First-principles data

## NbGaBa2O6 (P4/mmm), neutral oxygen vacancy (V(O)) (next to 2 Ga), 30-atom cell
SG4 results
calculated largest Eg near the Fermi energy: 1.458 eV
calculated energy gap between occupied and unoccupied states: 0.000 eV